First-principles data

crystal, space group, system, functional, remark, result
TiPt8, -, "(100) film, about 8 Å thick, with Ni for the outermost Pt", r²SCAN, -, average DOS within approximately ±0.2 eV of the Fermi level 0.693 states/eV per atom; spin polarisation near the Fermi level -9.26 %; maximum local spin moment 1.141 μB
tetragonal Ta-Ru-Al compound Ta₂Ru₃Al, "P4/mmm, no. 123", "(101)-oriented surface, 11.8 Å thick film", r²SCAN, -, average DOS within approximately ±0.2 eV of the Fermi level 0.493 states/eV per atom
orthorhombic Y-Ni compound Y₂Ni₃, "Cmce, no. 64", "(110)-oriented surface, 4.4 Å thick film", GGA-PBEsol, -, average DOS within approximately ±0.2 eV of the Fermi level 0.779 states/eV per atom
cubic Sc-Hf-Ir-Pd compound ScHfIrPd, "F-43m, no. 216", -, MVS, -, average DOS within approximately ±0.2 eV of the Fermi level 0.558 states/eV per atom; Fermi-surface average of v_F 5.086 10⁵ m/s
rhombohedral Al₂AsSb, "R-3m, no. 166", "(010)-oriented surface, 5.7 Å thick film", GGA-PBEsol, -, average DOS within approximately ±0.2 eV of the Fermi level 0.701 states/eV per atom
orthorhombic Ba-Co-Ga compound BaCo₂Ga₅, "Immm, no. 71", "(010)-oriented surface, 17.2 Å thick film", HSE, -, average DOS within approximately ±0.2 eV of the Fermi level 0.337 states/eV per atom
lanthanum ruthenium boride LaRu₂B₂, -, "thin film exposing the (010) face, slab thickness of about 9 Å", r²SCAN, -, average DOS within approximately ±0.2 eV of the Fermi level 0.578 states/eV per atom
tetragonal Sr-Pd-In-Sn compound Sr₂PdIn₂Sn₄, "I4/mmm, no. 139", "(101)-oriented surface, 5.7 Å thick film", r²SCAN, -, average DOS within approximately ±0.2 eV of the Fermi level 0.348 states/eV per atom
ScHfSn, -, "(100) film, about 8 Å thick ({110} on the underlying tetragonal axes), with Zr for the outermost Sc", HSE12, -, average DOS within approximately ±0.2 eV of the Fermi level 0.668 states/eV per atom
orthorhombic palladium gallium germanide Pd₈Ga₂Ge, "Immm, no. 71", "(010)-oriented surface, 10.5 Å thick film", HSEsol, -, average DOS within approximately ±0.2 eV of the Fermi level 0.288 states/eV per atom
Hf₂PbC MAX phase, -, "(11-20)-oriented surface, 6.7 Å thick film", rev-vdW-DF2, -, average DOS within approximately ±0.2 eV of the Fermi level 0.610 states/eV per atom
orthorhombic Pd-Ag compound PdAg₅, "Cmmm, no. 65", "(100)-oriented surface, 8.1 Å thick film", vdW-DF2, -, average DOS within approximately ±0.2 eV of the Fermi level 0.272 states/eV per atom
Ti3TaMn2, -, "(101) film, about 11 Å thick (on the ordered crystal's own axes), with Re for the outermost Mn", HSE, -, average DOS within approximately ±0.2 eV of the Fermi level 0.559 states/eV per atom
hexagonal Ir-Co compound IrCo, "P-6m2, no. 187", -, PBEsol+SOC, -, average DOS within approximately ±0.2 eV of the Fermi level 1.380 states/eV per atom; maximum local spin moment 1.625 μB; magnitude of the largest atomic orbital magnetic moment 0.066 μB
orthorhombic Ag-Cu-Al compound Ag₂CuAl₄, "Imm2, no. 44", "(010)-oriented surface, 5.8 Å thick film", r²SCAN, doubtful: the cell's symmetry or starting geometry may have kept it from a lower structure, average DOS within approximately ±0.2 eV of the Fermi level 0.387 states/eV per atom
tetragonal Ir-In-Ga compound Ir₂InGa, "P4/mmm, no. 123", "(110)-oriented surface, 12.6 Å thick film", r²SCAN, -, average DOS within approximately ±0.2 eV of the Fermi level 0.492 states/eV per atom
monoclinic strontium copper manganese telluride SrCuMnTe₃, "P2₁/m, no. 11", "(001)-oriented surface, 9.0 Å thick film", HSE, -, average DOS within approximately ±0.2 eV of the Fermi level 0.348 states/eV per atom; spin polarisation near the Fermi level 80.17 %; maximum local spin moment 4.522 μB
Zr2GaN, R3m, -, r²SCAN, -, average DOS within approximately ±0.2 eV of the Fermi level 0.386 states/eV per atom; Fermi-surface average of v_F 4.645 10⁵ m/s
tetragonal Ta-Mn-Al compound TaMn₄Al₃, "P4/mmm, no. 123", "(110)-oriented surface, 4.2 Å thick film", r2SCAN+rVV10, doubtful, average DOS within approximately ±0.2 eV of the Fermi level 0.533 states/eV per atom; spin polarisation near the Fermi level -45.99 %
In2Te, Cmcm, "(010) surface, 6.5 Å film", HSE, -, average DOS within approximately ±0.2 eV of the Fermi level 0.294 states/eV per atom
hexagonal Cu-Sn compound Cu₂Sn₃, "P6₃/mmc, no. 194", -, BEEF-vdW, -, average DOS within approximately ±0.2 eV of the Fermi level 0.441 states/eV per atom
rhombohedral cadmium mercury oxide Cd₂HgO₃, "R-3m, no. 166", "(10-10)-oriented surface, 4.9 Å thick film", GGA-PBEsol, -, average DOS within approximately ±0.2 eV of the Fermi level 0.347 states/eV per atom
tetragonal Hf-Mn-Fe compound Hf₅MnFe₄, "P4/mmm, no. 123", "(110)-oriented surface, 4.4 Å thick film", HSE, -, average DOS within approximately ±0.2 eV of the Fermi level 0.528 states/eV per atom; spin polarisation near the Fermi level -22.70 %; maximum local spin moment 3.653 μB
rhombohedral scandium bismuth selenide Sc₂BiSe, "R3m, no. 160", "(11-20)-oriented surface, 5.8 Å thick film", r²SCAN, -, average DOS within approximately ±0.2 eV of the Fermi level 0.657 states/eV per atom